Calculated properties

At the harmonic transition-state theory on optB88-vdW//rev-vdW-DF2 level, AlI₃(a) → AlI₂(a) + I(a) on Al-terminated Al₃Ti(110) predosed to a coverage of 17.9 Ti atoms/nm² (1.4 nm² cell) (remark: the same calculation in rev-vdW-DF2 missed its lab check on clean surfaces' barriers; the surface itself rearranges; the program warned about an electronic state; the saddle is mainly another motion than the bond's breaking; may be too fast, as any rise to the separated fragments isn't counted; further bonds break past the saddle) shows a log10 of the fraction of gas-phase collisions with the surface that lead to reaction at 300 °C of 0.0. At the harmonic transition-state theory on optB88-vdW//rev-vdW-DF2 level, the elementary step SiH₂Cl₂(ads) → SiH₂Cl(ads) + Cl(ads) on CO-precovered (5.7 nm⁻²) δ-Ni₂Si(100) with Ni termination, indexed in the b < a < c setting (1.05 nm² cell) (remark: the same calculation in rev-vdW-DF2 missed its lab check on clean surfaces' barriers; the barrier may be too high, as the path starts above the reactants' lowest state; the saddle has no imaginary mode on a rigid slab; the layer rearranges into a higher form than its reference, and a lower one may exist; the barrier may be too low, as DFT didn't follow the whole path) shows a log10(sr) at 300 °C, with sr the reactive sticking coefficient without blocking by the layer of -1.7. According to harmonic transition-state theory on r²SCAN+rVV10//rev-vdW-DF2, *(CH₃)₂NNH₂ → *CH₃N(CH₂)NH₂ + *H on CH₂CHCH₂*-precovered Rh(111), 3.0 CH₂CHCH₂* nm⁻² (1.01 nm² cell) (remark: the same calculation in rev-vdW-DF2 missed its lab check on clean surfaces' barriers; the barrier may be too high, as the path starts above the reactants' lowest state; the layer rearranges into a higher form than its reference, and a lower one may exist; any barrier to entering the layer is left out; the slab's lower magnetic state isn't used; may be too fast, as any rise to the separated fragments isn't counted) has a log10(sr) at 300 °C, with sr the reactive sticking coefficient without blocking by the layer of -2.4. According to harmonic transition-state theory on RPBE//rev-vdW-DF2, the surface step Co(CH₂CHCH₂)(CO)₃(ads) → Co(CO)₃(ads) + CH₂CHCH₂(ads) on Co/Si-terminated CoSi(100) with a preadsorbed I coverage of 5.1 nm⁻² (1.56 nm² cell) (remark: any barrier to entering the layer is left out; may be too fast, as any rise to the separated fragments isn't counted) has a log10(sr) at 300 °C, with sr the reactive sticking coefficient without blocking by the layer of -32.9. According to harmonic transition-state theory on rev-vdW-DF2, H₂O₂* → OOH* + H* on Ir(111) with 2.5 Me-amd per nm² (1.61 nm² cell, Me-amd: N,N'-dimethylacetamidinate) (remark: this method missed its lab check on clean surfaces' barriers; any barrier to entering the layer is left out) has a log10(sr) at 300 °C, with sr the reactive sticking coefficient without blocking by the layer of 0.0. According to harmonic transition-state theory on RPBE//rev-vdW-DF2, the reaction Ru(cymene)(tmm)* → Ru(CH2C(CH)CH2)(cymene)* + H* on Ru(0001) precovered with 7.5 O per nm² (1.59 nm² cell, cymene: p-cymene, tmm: trimethylenemethane) (remark: any barrier to entering the layer is left out; may be too fast, as any rise to the separated fragments isn't counted) has a log10(sr) at 300 °C, with sr the reactive sticking coefficient without blocking by the layer of -15.0. According to harmonic transition-state theory on optB88-vdW//rev-vdW-DF2, the reaction MoCl5* → MoCl4* + Cl* on Mo(321) precovered with 5.4 Si per nm² (1.11 nm² cell) (remark: the same calculation in rev-vdW-DF2 missed its lab check on clean surfaces' barriers; may be too fast, as any rise to the separated fragments isn't counted) has a log10 of the fraction of gas-phase collisions with the surface that lead to reaction at 300 °C of 0.0. According to harmonic transition-state theory on optB88-vdW//rev-vdW-DF2, the reaction Al(CH₃)₂Cl* → Al(CH₃)Cl* + CH₃* on Al-terminated θ-CuAl₂(001) precovered with 2.2 hfac per nm² (1.83 nm² cell, hfac: hexafluoroacetylacetonate) (remark: the same calculation in rev-vdW-DF2 missed its lab check on clean surfaces' barriers; the layer has a lower arrangement that the search missed; counts from the reactant's rearranged layer; the top may be too high, as its layer is in a higher form than the reactant's; the search may have missed a lower arrangement of the layer; may be too fast, as any rise to the separated fragments isn't counted) has a log10(sr) at 300 °C, with sr the reactive sticking coefficient without blocking by the layer of -2.7. According to harmonic transition-state theory on optB88-vdW//rev-vdW-DF2, the reaction Si2H6* → SiH3SiH2* + H* on Si-terminated PtSi(011) (axes b < a < c) precovered with 4.4 PF3 per nm² (1.58 nm² cell) (remark: the same calculation in rev-vdW-DF2 missed its lab check on clean surfaces' barriers; the layer has a lower arrangement that the search missed; the barrier may be too high, as the path starts above the reactants' lowest state; counts from the reactant's rearranged layer; the top may be too high, as its layer is in a higher form than the reactant's; the search may have missed a lower arrangement of the layer) has a log10(sr) at 300 °C, with sr the reactive sticking coefficient without blocking by the layer of -12.8. At the harmonic transition-state theory on rev-vdW-DF2 level, the reaction Sc(acac)3* → Sc(CH3C(O)CHC(CH2)O)(acac)2* + H* on Al/Sc-terminated Al3Sc(111) precovered with 4.9 CH3 per nm² (2.03 nm² cell, acac: acetylacetonate) (remark: this method missed its lab check on clean surfaces' barriers; any barrier to entering the layer is left out; may be too fast, as any rise to the separated fragments isn't counted) shows a log10(sr) at 300 °C, with sr the reactive sticking coefficient without blocking by the layer of -5.4. At the harmonic transition-state theory on RPBE//rev-vdW-DF2 level, the SiCl₂SiCl₃–Cl bond-breaking step Si₂Cl₆* → SiCl₂SiCl₃* + Cl* on Si-terminated t-MoSi₂(112) with 3.2 N(CH₃)₂ nm⁻² preadsorbed (1.24 nm² cell) (remark: the barrier may be too low, as DFT didn't follow the whole path; may be too fast, as any rise to the separated fragments isn't counted) shows a log10(sr) at 300 °C, with sr the reactive sticking coefficient without blocking by the layer of -15.8. According to harmonic transition-state theory on optB88-vdW//rev-vdW-DF2, the reaction IrCl(CO)₃* → Ir(CO)₃* + Cl* on Al/Ir-terminated IrAl(110) precovered with 5.9 Cl per nm² (1.02 nm² cell) (remark: the same calculation in rev-vdW-DF2 missed its lab check on clean surfaces' barriers; the layer rearranges into a higher form than its reference, and a lower one may exist; the barrier may be far too high, as the top wasn't joined to the reactant; no saddle, as the path falls straight to the products; may be too fast, as any rise to the separated fragments isn't counted) has a log10(sr) at 300 °C, with sr the reactive sticking coefficient without blocking by the layer of 0.0. At the harmonic transition-state theory on rev-vdW-DF2 level, the reaction Ti(N(CH3)2)3(Cp)* → Ti(CH3NCH2)(N(CH3)2)2(Cp)* + H* on Si-terminated C54-TiSi2(111) precovered with 8.8 Cl per nm² (1.82 nm² cell) (remark: this method missed its lab check on clean surfaces' barriers; the surface itself rearranges; counts from the reactant's rearranged layer; may include a further rebuilding of the surface; any barrier to entering the layer is left out; only an estimate, as no saddle converged; may be too fast, as any rise to the separated fragments isn't counted) shows a log10(sr) at 300 °C, with sr the reactive sticking coefficient without blocking by the layer of -3.0. At the harmonic transition-state theory on RPBE//rev-vdW-DF2 level, the reaction Al(C2H5)3* → Al(C2H5)2* + C2H5* on Al-terminated Al3Ta(110) precovered with 5.0 C2H5 per nm² (1.4 nm² cell) (remark: the layer rearranges into a higher form than its reference, and a lower one may exist; no saddle, and the path may rise further; may be too fast, as any rise to the separated fragments isn't counted) shows a log10(sr) at 300 °C, with sr the reactive sticking coefficient without blocking by the layer of -48.1. According to harmonic transition-state theory on optB88-vdW//rev-vdW-DF2, the SiH₃CH₃* → SiH₂CH₃* + H* elementary reaction on Si-terminated MnP-type RhSi ((011) facet, axes b < a < c) with an F precoverage of 10.1 per nm² (1.58 nm² cell) (remark: the same calculation in rev-vdW-DF2 missed its lab check on clean surfaces' barriers; the layer has a lower arrangement that the search missed; the surface itself rearranges; counts from the reactant's rearranged layer; may include a further rebuilding of the surface; the barrier may be too low, as DFT didn't follow the whole path; any barrier to entering the layer is left out) has a log10(sr) at 300 °C, with sr the reactive sticking coefficient without blocking by the layer of 0.0. According to harmonic transition-state theory on optB88-vdW//rev-vdW-DF2, AlH(CH₃)₂_ads → AlH(CH₃)_ads + CH₃_ads on the Al/Ni-terminated (110) face of NiAl (areal density of preadsorbed Ni = 22.4 nm⁻²) (0.94 nm² cell) (remark: the same calculation in rev-vdW-DF2 missed its lab check on clean surfaces' barriers; the surface itself rearranges) has a log10 of the fraction of gas-phase collisions with the surface that lead to reaction at 300 °C of 0.0. At the harmonic transition-state theory on optB88-vdW//rev-vdW-DF2 level, SiH₃CH₃(a) → SiH₂CH₃(a) + H(a) on Si-terminated NbSi₂(10-12) predosed to a coverage of 9.1 Cl atoms/nm² (1.53 nm² cell) (remark: the same calculation in rev-vdW-DF2 missed its lab check on clean surfaces' barriers; the layer has a lower arrangement that the search missed; the surface itself rearranges; the layer rearranges into a higher form than its reference, and a lower one may exist; the search may have missed a lower arrangement of the layer; may include a further rebuilding of the surface; the barrier may be far too high, as the top wasn't joined to the reactant; getting through the layer probably has a higher barrier; no saddle, as the path falls straight to the products) shows a log10(sr) at 300 °C, with sr the reactive sticking coefficient without blocking by the layer of -6.5. At the harmonic transition-state theory on optB88-vdW//rev-vdW-DF2 level, the reaction Al(EtCp)(CH3)2* → Al(EtCp)(CH3)* + CH3* on Al/Ru-terminated RuAl(110) (remark: the same calculation in rev-vdW-DF2 missed its lab check on barriers) shows a log10 of the fraction of gas-phase collisions with the surface that lead to reaction at 300 °C of 0.0. At the harmonic transition-state theory on RPBE//rev-vdW-DF2 level, the elementary step SiH₃N(CH₃)₂* → SiH₂N(CH₃)₂* + H* on CoSi₂(111) (Si termination) with PF₃ pre-adsorbed at 1.8 per nm² (1.12 nm² cell) (remark: any barrier to entering the layer is left out; may be too fast, as any rise to the separated fragments isn't counted) shows a log10(sr) at 300 °C, with sr the reactive sticking coefficient without blocking by the layer of -12.8. According to harmonic transition-state theory on optB88-vdW//rev-vdW-DF2, the reaction NiCp2* → Ni(Cp)* + (Cp)* on Ni/Si-terminated NiSi(111) precovered with 2.6 N(CH3)2 per nm² (1.54 nm² cell) (remark: the same calculation in rev-vdW-DF2 missed its lab check on clean surfaces' barriers; any barrier to entering the layer is left out; only an estimate, as no saddle converged; may be too fast, as any rise to the separated fragments isn't counted) has a log10(sr) at 300 °C, with sr the reactive sticking coefficient without blocking by the layer of -6.2.